DFT results

CaCu<sub>2</sub>O<sub>2</sub> [I4<sub>1</sub>/amd]
functional: r2SCAN+rVV10
calculated band gap: 1.61 eV